DFT results

YSc3Al4O12 (Pm) was studied in DFT-HSE06, where its mean interatomic distance between scandium and its 8 nearest neighbouring atoms equals 2.281 Å and its mean interatomic distance between yttrium and its 8 nearest neighbouring atoms equals 2.357 Å.